- an extra F atom in amorphous Ir45Ta55, mean over cells, at the most stable site: r²SCAN (remark: a most stable site has a host atom moved to another place, and a lower one may have been missed; a learned potential made the glass) distance from F to the nearest host atom 2.11 Å, coordination number of F 3.3